Computed values

bare (110) face of molybdenum, reaction C4H10O3P* → C4H10O2P* + O* at a full inhibitor layer of butylphosphonic acid (bound by BuPO3H2 → PC4H10O3* + ½ H2; 5.9 per nm²), 1.54 nm² periodic slab model
functional: optB88-vdW//r2SCAN+rVV10
remark: r2SCAN+rVV10 missed its lab check on layers' densities and losses; other bonds change too; the products may lie far above their lowest places
ΔE_rxn to the adsorbed products: 0.12 eV

bare Ru(0001), reaction Hf(NO3)4 → HfN4O11* + O* (in which further bonds part too), 1.01 nm² cell
functional: optB88-vdW//r2SCAN+rVV10
remark: not checked against measurements; other bonds change too
ΔE_rxn (separated reactants → adsorbed products): -6.58 eV